First-principles data

crystal; space group; case; functional; remark; surface energy [J/m2]
CsV2OS2(102); P4/mmm, no. 123; half a layer of V termination above S; DFT-r2SCAN; -; 0.80
scheelite-type AgTcO4; I41/a; (213) surface, ending in O over O, AgO2 and Tc; DFT-r2SCAN; -; 0.27
Sr2AlGeP(100); P21/m, no. 11; SrP termination above Sr; r²SCAN+rVV10; -; 0.50
ScAu2(110); I4/mmm, no. 139; ScAu2 termination above ScAu2; DFT-r2SCAN; -; 1.20
Na4P4O8N4H4·2H2O; C2/c; (100) surface, ending in half a plane of Na2H2 over O; DFT-r2SCAN; -; 0.38
SrVHTeO6(001); P21/c, no. 14; O termination above O and Sr; DFT-r2SCAN; -; 0.39
rubidium tetraperoxotantalate (Rb3Ta(O2)4); I-42m, no. 121; (101) surface, half a layer of Rb termination above O; DFT-r2SCAN; -; 0.32
C12H6KN4O2S(10-1); P21/m, no. 11; H termination above H, C, half a layer of H, C, H, C, CH and N; r²SCAN+rVV10; -; 0.13
cadmium sulfate (CdSO4); Cmcm, no. 63; (010) surface, 2 O termination above S; DFT-r2SCAN; -; 0.61
CsCl-type TiFe(110); -; TiFe termination above TiFe; DFT-r2SCAN; -; 2.95
CaLa2C; P-3m1; (10-10) surface, ending in La over CaC; DFT-r2SCAN; -; 0.69
Sm3MnAlS7(10-10); P63, no. 173; half a layer of Mn termination above 2 S; DFT-r2SCAN; -; 0.73
ScMn2(110); Cmcm, no. 63; Sc2Mn termination above 2 Mn; DFT-r2SCAN; -; 1.57
HfGe2F8; C2/m; (100) surface, ending in Ge over 3 F; r²SCAN+rVV10; -; 0.22
GaCrTeO6(110); P42nm, no. 102; 3 O termination above Ga2Cr2Te2O6; r²SCAN+U; -; 1.24
MnCu7; Fm-3m; (110) surface, ending in half a plane of Cu over MnCu3; DFT-r2SCAN; -; 1.75
BaHfV2O8(10-12); P-3m1, no. 164; O termination above O; DFT-r2SCAN; -; 0.56
KCdGeAs2(100); P-1, no. 2; K termination above K and 2 As; r²SCAN+rVV10; -; 0.37
BaSr2ZnO4; Cmcm; (100) surface, ending in BaSr2ZnO4 over BaSr2ZnO4; DFT-r2SCAN; -; 1.13
Sc4P3S; Cmmm; (110) surface, ending in half a plane of PS over 2 Sc; DFT-r2SCAN; -; 1.72
BaFeN2(130); Cmce, no. 64; Ba termination above N, Fe, N and Ba; DFT-r2SCAN; The ionisation energy lies outside the usual range, so it may be wrong; 0.82
V5SiC2; I4/mcm; (101) surface, ending in half a plane of V over V and C; DFT-r2SCAN; -; 3.21
BaCaSn2O6(010); Pmn21, no. 31; 2 O termination above BaSn2O; DFT-r2SCAN; -; 1.29
BaB4O7; Pnma; (001) surface, ending in BaB2O3 (out of BaB4O3) over 2 B (out of BaB4O3), 4 O, 4 O, BaB4O3 and BaB4O3; DFT-r2SCAN; -; 0.82
tetraindium triselenide (In4Se3); Pnnm, no. 58; (100) surface, In termination above In and InSe; r²SCAN+rVV10; -; 0.60
WMo2(001); Fmmm, no. 69; Mo termination above W; DFT-r2SCAN; -; 3.06
Rb2Se5(001); P212121, no. 19; Rb termination above Se; r²SCAN+rVV10; -; 0.30
Pb3SI3Br(100); P21/m, no. 11; I termination above I and Pb; r²SCAN+rVV10; -; 0.25
A-site-ordered perovskite ErCu3Fe4O12(100); -; half a layer of Fe termination above 2 O; r²SCAN+U; -; 1.82
EuAl2Ge; Pnma; (210) surface, ending in Al over Ge; DFT-r2SCAN; -; 0.80
orthorhombic lanthanum scandate(100); Pnma, no. 62; 2 O termination above LaO; DFT-r2SCAN; -; 1.25
shandite-type Ni3Tl2S2(0001); -; half a layer of Tl termination above S; DFT-r2SCAN; -; 0.33